Simulation summary

We ran ωB97M-V//r2SCAN+rVV10 on C2H4 on an amorphous SiO2 film surface with [OH] = 4.1 nm⁻² (intact molecule, surface coverage 0.69 nm^-2) (remark: the same calculation in r2SCAN+rVV10 missed its lab check; one small patch, and a learned potential made the glass; the surface is metastable, as it has a lower form; at best metastable, as a reacted form is lower in r2SCAN+rVV10) and found that its binding energy to the surface (negative if bound) is -0.41 eV.

When SiH2Cl2 on Si(111) whose top Si atoms each carry one Cl (intact molecule, surface coverage 0.87 nm^-2) is calculated with HSE06-D3//r2SCAN+rVV10 (remark: not checked against measurements), the binding energy to the surface (negative if bound) is -0.31 eV.

When atomic O adsorbed on hydroxylated β-Ga2O3(010), with 5.8 terminal OH and 5.8 bridging OH per nm² (coverage of 0.73 × 10¹⁴ cm⁻²) is calculated with r2SCAN+rVV10 (remark: not checked against measurements; at best metastable, as a reacted form is lower in r2SCAN+rVV10; a bond of the surface opens), the binding energy to the surface (negative if bound) is -1.74 eV and the adsorption energy E_ads, with ½ E(O2) as the adsorbate reference is 1.09 eV.

When C6H6 adsorbed on Al-terminated Al3Ti(110) is calculated with rev-vdW-DF2 (remark: this method missed its lab check), the ΔE_ads (negative for stable adsorption) is -0.51 eV and the ΔE_form (ref. CH4(g) and H2(g)) is 5.85 eV.